Calculated properties

DFT (PBE) gives Y2MgPt2 [P4/mbm] a net magnetic moment μ of 0.00 Bohr magnetons per atom.
r2SCAN meta-GGA predicts that Cs3Mn2O8 [R-3m, #166] (remark: the magnetic order is undecided) has a net magnetic moment μ of 0.08 Bohr magnetons per atom.
r²SCAN+U predicts that Li2NiTiO4 [Imma, #74] has a net magnetic moment μ of 0.00 Bohr magnetons per atom.
r2SCAN meta-GGA gives Ca2CoTcO5 [Pnma, #62] a net magnetic moment μ of 0.00 Bohr magnetons per atom.